Computed values

Compound; System; Functional; Remark; Result
neutral Si–O bond hydrolysis in Si(OH)F2–OSiH3 (SiO2 cluster model) in water; associative pathway in pure water, 4 extra explicit H2O; ωB97M-V/C-PCM//B3LYP-D4; this method missed its lab check; "G(reactant complex) − G(separated reactants) at 25 °C 22.3 kJ/mol; ΔG‡(TS1) vs. separated reactants (Si–O formation, 25 °C) 35.9 kJ/mol; relative free energy ΔG of the adduct IM1 at 25 °C (separated reactants taken as zero) 26.6 kJ/mol; TS2 free energy referenced to the free reactants (H-transfer step, T = 25 °C) 40.7 kJ/mol; ΔG(IM2) relative to isolated reactants (adduct, T = 25 °C) 32.8 kJ/mol; Gibbs free energy of TS3 (H transfer) relative to the separated reactants at 25 °C 55.0 kJ/mol"
the aqueous cleavage of the Si-H bond of SiH3-H by HF with H3O⁺; 3 further explicit waters, etchant at 1 mol/L, its parts already together, direct path with no adduct; DLPNO-CCSD(T)/CBS//B3LYP-D4 plus ωB97M-V/SMD solvation; this method missed its lab check; "G(reactant complex) − G(separated reactants) at 25 °C 30.2 kJ/mol; Gibbs free energy of activation for Si–F bond formation, Si–H bond cleavage and 3 H transfers at 25 °C relative to the separated reactants 104.5 kJ/mol; relative Gibbs energy of the post-reaction complex (25 °C, separated reactants as zero) -54.8 kJ/mol"
Ge–H bond scission by NH2O⁻(aq) in the GeH(GeH3)2-H cluster model of germanium; extra explicit waters: 3, etchant: 1 M, mechanism: associative; ωB97M-V/C-PCM//B3LYP-D4; this method missed its lab check; "G(reactant complex) − G(separated reactants) at 25 °C 38.6 kJ/mol; ΔG(INT) vs. separated reactants (adduct, 25 °C) 61.1 kJ/mol; Gibbs energy ΔG of the second TS (germanium–hydrogen bond cleavage and 2 hydrogen transfers) relative to the separate reactants at 25 °C 114.8 kJ/mol; relative Gibbs energy of the post-reaction complex (25 °C, separated reactants as zero) 22.4 kJ/mol"
the aqueous cleavage of the Hf-N bond of HfF3-NHHf(OH)3 (a cluster model of the oxidised surface of a nitride of Hf) by H2O2 (keeping its O-O bond); 3 further explicit waters, etchant at 1 mol/L, a path on which the metal first binds the new group; PBE0-D3(BJ)/SMD//B3LYP-D4; "this method missed its lab check; includes the metal's uptake of water; the metal may hold too few waters; forms with a further bridge, which can be much lower, were left out"; "G(reactant complex) − G(separated reactants) at 25 °C -160.6 kJ/mol; ΔG‡(TS1) vs. separated reactants (Hf–O formation, 25 °C) -133.6 kJ/mol; Gibbs free energy of the first intermediate (bond intact, new non-water ligand on the metal) relative to the separated reactants at 25 °C -164.5 kJ/mol; TS2 free energy referenced to the free reactants (H-transfer step, T = 25 °C) -162.6 kJ/mol; Gibbs free energy of the second intermediate (bond intact, new non-water ligand on the metal) relative to the separated reactants at 25 °C -179.6 kJ/mol; ΔG(separated reactants → Hf-N cleavage TS3) at 25 °C -116.7 kJ/mol"
HF2⁻-mediated Al–N bond scission in the AlN model cluster Al(NH2)2(NH3)-NHAl(NH2)2(NH3) in water; 1 M etchant, 3 more waters treated explicitly, bond from the metal to the incoming group forms first; ωB97M-V/SMD//B3LYP-D4; "this method missed its lab check; includes the metal's uptake of water; the metal may hold too few waters; forms with a further bridge, which can be much lower, were left out"; "G(reactant complex) − G(separated reactants) at 25 °C -201.1 kJ/mol; ΔG‡(TS1) vs. separated reactants (Al–F formation, 25 °C) -175.2 kJ/mol; G(intermediate) − G(separated reactants) at 25 °C (bond intact, new non-aqua ligand on the metal) -214.8 kJ/mol; Gibbs free energy change ΔG on going from the separated reactants to the second TS (Al–N scission) at 25 °C -171.2 kJ/mol; relative Gibbs energy of the post-reaction complex (25 °C, separated reactants as zero) -233.3 kJ/mol"
water attack on SiH(GeH3)(OH)–H (molecular model of SiGe) with Si–H bond scission in the aqueous phase; associative pathway in pure water, 3 extra explicit H2O; LC-ωPBE-D3(BJ)/SMD//B3LYP-D4; this method missed its lab check; "G(reactant complex) − G(separated reactants) at 25 °C 15.1 kJ/mol; ΔG_TS1 vs. isolated reactants (Si–O bond making plus 2 H transfers, T = 25 °C) 92.8 kJ/mol; ΔG(INT) vs. separated reactants (adduct, 25 °C) 91.7 kJ/mol; ΔG_TS2 (Si-H breaking + H transfer, T = 25 °C, relative to the free reactants) 109.2 kJ/mol; relative Gibbs energy of the post-reaction complex (25 °C, separated reactants as zero) -65.8 kJ/mol"
aqueous cleavage of the Si-O bond of Si(CH3)3-OH (a cluster model of a low-k organosilicate) by OH⁻; extra explicit waters: 3, etchant: 1 M, mechanism: associative; PBE0-D3(BJ)/SMD//B3LYP-D4; this method missed its lab check; "G(reactant complex) − G(separated reactants) at 25 °C 5.4 kJ/mol; ΔG‡(TS1) vs. separated reactants (Si–O formation, 25 °C) 80.2 kJ/mol; ΔG(INT) vs. separated reactants (adduct, 25 °C) 69.6 kJ/mol; Gibbs free energy change ΔG on going from the separated reactants to the second TS (Si–O scission) at 25 °C 82.4 kJ/mol; relative Gibbs energy of the post-reaction complex (25 °C, separated reactants as zero) 6.2 kJ/mol"
the aqueous cleavage of the Si-O bond of Si(OH)3-OB(OH)3⁻ (a cluster model of borosilicate glass) by H2PO4⁻; 3 further explicit waters, etchant at 1 mol/L, associative path; r2SCAN-D4/SMD//B3LYP-D4; "this method missed its lab check; continuum solvation is poor at so high a charge"; "G(reactant complex) − G(separated reactants) at 25 °C -16.6 kJ/mol; relative Gibbs energy of TS1 (Si-O bond forming and H transfer, 25 °C, separated reactants taken as zero) 35.4 kJ/mol; ΔG(INT) vs. separated reactants (adduct, 25 °C) 27.1 kJ/mol; Gibbs free energy change ΔG on going from the separated reactants to the second TS (Si–O scission) at 25 °C 29.7 kJ/mol; relative Gibbs energy of the post-reaction complex (25 °C, separated reactants as zero) -3.3 kJ/mol"
the aqueous cleavage of the Si-H bond of Si(CH3)3-H (a cluster model of hydrogen-rich SiC or SiCO) by HF2⁻; 3 further explicit waters, etchant at 1 mol/L, direct path with no adduct; DLPNO-CCSD(T)/CBS//B3LYP-D4 plus ωB97M-V/SMD solvation; this method missed its lab check; "G(reactant complex) − G(separated reactants) at 25 °C 28.5 kJ/mol; free energy barrier measured from the isolated reactants at 25 °C for forming Si–F and breaking Si–H with H transfer 103.4 kJ/mol; relative Gibbs energy of the post-reaction complex (25 °C, separated reactants as zero) -57.8 kJ/mol"
germanium–germanium bond cleavage of GeH2(OH)–GeH3 by HF with H3O⁺ in water, modelling germanium; with 3 extra waters treated explicitly, 1 mol L⁻¹ preassembled etchant, direct pathway involving no adduct; r2SCAN-D4/SMD//B3LYP-D4; this method missed its lab check; "G(reactant complex) − G(separated reactants) at 25 °C 16.9 kJ/mol; ΔG‡ relative to separated reactants (Ge-F forming, Ge-Ge breaking, 3 H transfers, 25 °C) 148.8 kJ/mol; relative Gibbs energy of the post-reaction complex (25 °C, separated reactants as zero) 3.5 kJ/mol"
Si–H bond oxidation in SiH3-H by aqueous ClO⁻; explicit solvation by 3 extra waters, 1 molar etchant, oxidation in more than one elementary step; DLPNO-CCSD(T)/CBS//B3LYP-D4 plus ωB97M-V/SMD solvation; this method missed its lab check; "G(reactant complex) − G(separated reactants) at 25 °C 39.3 kJ/mol; ΔG(INT) vs. separated reactants (adduct, 25 °C) 53.1 kJ/mol; ΔG‡_TS2 vs. infinitely separated reactants, H-O formation with Si-H and O-Cl scission, 25 °C 89.4 kJ/mol; relative Gibbs energy of the post-reaction complex (25 °C, separated reactants as zero) -381.7 kJ/mol"
aqueous-phase Si-O bond-breaking reaction between the H2F3⁻ anion and Si(OH)2F-OH; extra explicit waters: 3, etchant: 1 M, mechanism: associative; ωB97M-V/SMD//B3LYP-D4; this method missed its lab check; "G(reactant complex) − G(separated reactants) at 25 °C 2.0 kJ/mol; ΔG‡(TS1) vs. separated reactants (Si–F formation, 25 °C) 28.9 kJ/mol; relative free energy ΔG of the adduct IM1 at 25 °C (separated reactants taken as zero) 2.9 kJ/mol; relative Gibbs energy of TS2 (3 H transfers, 25 °C, separated reactants = 0) 23.4 kJ/mol; ΔG(IM2) relative to isolated reactants (adduct, T = 25 °C) 7.2 kJ/mol; ΔG(separated reactants → Si-O cleavage TS3) at 25 °C 13.8 kJ/mol"
wet-etch scission of the Si-N bond in the silicon-rich nitride cluster Si(SiH3)2(NH2)-NHSiH3 by HF; extra explicit waters: 3, etchant: 1 M, mechanism: associative; ωB97M-V/C-PCM//B3LYP-D4; this method missed its lab check; "G(reactant complex) − G(separated reactants) at 25 °C 14.7 kJ/mol; ΔG‡(TS1) vs. separated reactants (Si–F formation, 25 °C) 23.1 kJ/mol; relative free energy ΔG of the adduct IM1 at 25 °C (separated reactants taken as zero) -27.3 kJ/mol; relative Gibbs energy of TS2 (2 H transfers, 25 °C, separated reactants = 0) 41.7 kJ/mol; ΔG(IM2) relative to isolated reactants (adduct, T = 25 °C) 4.8 kJ/mol; relative Gibbs energy of the post-reaction complex (25 °C, separated reactants as zero) -56.2 kJ/mol"
the aqueous cleavage of the Si-O bond of Si(C(CH3)3)(CH3)2-OSiH3 (a cluster model of a silylated oxide or low-k film) by HF; 3 further explicit waters, etchant at 1 mol/L, direct path with no adduct; ωB97M-V/C-PCM//B3LYP-D4; this method missed its lab check; "G(reactant complex) − G(separated reactants) at 25 °C 31.8 kJ/mol; free energy of activation for Si–F bond formation with Si–O bond cleavage and 4 hydrogen transfers at 25 °C, measured from the isolated reactants 132.3 kJ/mol; relative Gibbs energy of the post-reaction complex (25 °C, separated reactants as zero) 19.8 kJ/mol"
In–P oxidation by Br2(aq) in InP modeled as the InCl2(H2O)-PH2 cluster; explicit solvation by 3 extra waters, 1 molar etchant, oxidation in more than one elementary step; ωB97M-V/SMD//B3LYP-D4; "this method missed its lab check; includes the metal's uptake of water; the metal may hold too few waters"; G(reactant complex) − G(separated reactants) at 25 °C 11.5 kJ/mol
H3PO4-mediated splitting of the Sn–O bond in the SnF3-OSi(OH)3 cluster model of tin silicate in aqueous media; 1 M etchant, 3 more waters treated explicitly, bond from the metal to the incoming group forms first; PBE0-D3(BJ)/SMD//B3LYP-D4; "this method missed its lab check; includes the metal's uptake of water; the metal may hold too few waters; forms with a further bridge, which can be much lower, were left out"; "G(reactant complex) − G(separated reactants) at 25 °C -115.8 kJ/mol; ΔG‡(TS1) vs. separated reactants (Sn–O formation, 25 °C) -55.2 kJ/mol; Gibbs free energy of the first intermediate (bond intact, new non-water ligand on the metal) relative to the separated reactants at 25 °C -128.2 kJ/mol; Gibbs free energy of the second intermediate (bond intact, new non-water ligand on the metal) relative to the separated reactants at 25 °C -104.7 kJ/mol; ΔG(separated reactants → Sn-O cleavage TS3) at 25 °C -61.7 kJ/mol; relative Gibbs energy of the post-reaction complex (25 °C, separated reactants as zero) -117.7 kJ/mol"
the aqueous cleavage of the Si-H bond of Si(OH)3-H by NH2O⁻; 3 further explicit waters, etchant at 1 mol/L, associative path; ωB97M-V/C-PCM//B3LYP-D4; this method missed its lab check; "G(reactant complex) − G(separated reactants) at 25 °C -38.5 kJ/mol; ΔG‡(TS1) vs. separated reactants (Si–O formation, 25 °C) 7.4 kJ/mol; relative free energy ΔG of the adduct IM1 at 25 °C (separated reactants taken as zero) -7.8 kJ/mol; Gibbs free energy change ΔG on going from the separated reactants to the second TS (Si–H scission) at 25 °C 29.9 kJ/mol; second-intermediate free energy referenced to the free reactants (bond broken, entering group bonded to the centre, 25 °C) -3.1 kJ/mol; relative Gibbs energy of the post-reaction complex (25 °C, separated reactants as zero) -105.7 kJ/mol"
aqueous In(OH)2(H2O)-AsH2 + HF reaction (In–As cleavage, InAs cluster model); 1 M etchant, 4 more waters treated explicitly, bond from the metal to the incoming group forms first; PBE0-D3(BJ)/SMD//B3LYP-D4; "this method missed its lab check; includes the metal's uptake of water; the metal may hold too few waters"; "G(reactant complex) − G(separated reactants) at 25 °C -25.8 kJ/mol; Gibbs free energy of the first intermediate (bond intact, new non-water ligand on the metal) relative to the separated reactants at 25 °C 0.4 kJ/mol; relative Gibbs energy of TS2 (3 H transfers, 25 °C, separated reactants = 0) 55.8 kJ/mol; Gibbs free energy of the second intermediate (bond intact, new non-water ligand on the metal) relative to the separated reactants at 25 °C 21.0 kJ/mol; ΔG(separated reactants → In-As cleavage TS3) at 25 °C 31.2 kJ/mol; relative Gibbs energy of the post-reaction complex (25 °C, separated reactants as zero) 26.2 kJ/mol"
GeH2(GeH3)-H germanium model cluster with its Ge-H bond oxidized by H2O2 + NH3 in aqueous solution; +3 explicit H2O, [preassociated etchant] = 1 M, one-step oxidation; r2SCAN-D4/SMD//B3LYP-D4; this method missed its lab check; "G(reactant complex) − G(separated reactants) at 25 °C 27.9 kJ/mol; ΔG_TS relative to separated reactants, Ge-O formation, H-O formation, Ge-H scission, O-O scission and H transfer, 25 °C 96.2 kJ/mol; relative Gibbs energy of the post-reaction complex (25 °C, separated reactants as zero) -326.0 kJ/mol"
GeF3-NH2 + HF reaction in water (Ge–N cleavage, cluster model of an oxidized Ge nitride surface); extra explicit waters: 3, etchant: 1 M, mechanism: associative; ωB97M-V/SMD//B3LYP-D4; this method missed its lab check; "G(reactant complex) − G(separated reactants) at 25 °C 30.8 kJ/mol; relative free energy ΔG of the adduct IM1 at 25 °C (separated reactants taken as zero) -21.5 kJ/mol; relative Gibbs energy of TS2 (2 H transfers, 25 °C, separated reactants = 0) -18.4 kJ/mol; ΔG(IM2) relative to isolated reactants (adduct, T = 25 °C) -48.5 kJ/mol; free energy of the Ge–O bond-forming transition state TS3 relative to the isolated reactants at 25 °C -40.7 kJ/mol; Gibbs free energy of the third intermediate (adduct) relative to the separated reactants at 25 °C -100.8 kJ/mol"
aqueous-phase hydrolysis of the In-P linkage by H3O⁺ in the In(OH)2(H2O)-PH2 cluster representing InP; 4 extra explicit H2O, [etchant] = 1 M, hydrolysis pathway; ωB97M-V/C-PCM//B3LYP-D4; "this method missed its lab check; includes the metal's uptake of water; the metal may hold too few waters"; "G(reactant complex) − G(separated reactants) at 25 °C -64.6 kJ/mol; ΔG(TS1) vs. separated reactants (H transfer, 25 °C) 35.3 kJ/mol; ΔG(intermediate) vs. separated reactants (bond intact, no new ligand on the metal except H2O, 25 °C) -38.3 kJ/mol; Gibbs free energy change ΔG on going from the separated reactants to the second TS (In–P scission) at 25 °C -19.4 kJ/mol; relative Gibbs energy of the post-reaction complex (25 °C, separated reactants as zero) -37.6 kJ/mol"
F⁻-mediated splitting of SiH2(GeH3)-GeH3 (SiGe model cluster) at its Si–Ge bond under aqueous conditions; no extra explicit H2O, [etchant] = 1 M, associative mechanism; ωB97M-V/C-PCM//B3LYP-D4; "this method missed its lab check; with so few waters the separated reactants lie too high, so the etchant seems too reactive"; "G(reactant complex) − G(separated reactants) at 25 °C 15.7 kJ/mol; ΔG(INT) vs. separated reactants (adduct, 25 °C) -41.7 kJ/mol; relative Gibbs energy of the post-reaction complex (25 °C, separated reactants as zero) -15.6 kJ/mol"
Si-H bond scission in Si(OSiH3)2(SiH3)-H by HF2⁻ with NH4⁺ in aqueous solution (model of silicon's native oxide); explicit solvation by 3 extra waters, 1 molar etchant in preassociated form, associative channel; ωB97M-V/C-PCM//B3LYP-D4; this method missed its lab check; "G(reactant complex) − G(separated reactants) at 25 °C 42.5 kJ/mol; ΔG‡(TS1) vs. separated reactants (Si–F formation, 25 °C) 62.2 kJ/mol; ΔG(INT) vs. separated reactants (adduct, 25 °C) 38.7 kJ/mol; ΔG_TS2 (Si-H breaking + H transfer, T = 25 °C, relative to the free reactants) 69.0 kJ/mol; relative Gibbs energy of the post-reaction complex (25 °C, separated reactants as zero) -92.0 kJ/mol"
aqueous oxidation of the Si-P bond of SiH2(OH)-PH2 (a cluster model of phosphorus-doped silicon) by H2SO5; 1 mol dm⁻³ preassociated etchant, 3 further water molecules treated explicitly, oxidation in more than one elementary step; r2SCAN-D4/SMD//B3LYP-D4; this method missed its lab check; "G(reactant complex) − G(separated reactants) at 25 °C 14.0 kJ/mol; Gibbs energy of the first transition state relative to the separated reactants (P-O forms, O-O breaks and H transfer, 25 °C) 41.7 kJ/mol; Gibbs energy of the first intermediate relative to the separated reactants (with the bond whole after the oxidant has split, 25 °C) -313.9 kJ/mol; Gibbs energy of the second intermediate relative to the separated reactants (with the bond whole after the oxidant has split, 25 °C) -328.4 kJ/mol; ΔG(25 °C) for separated reactants → TS3 (H transfer accompanying Si–O formation) -317.4 kJ/mol; Gibbs energy of the third intermediate relative to the separated reactants (adduct after the oxidant has split, 25 °C) -332.5 kJ/mol"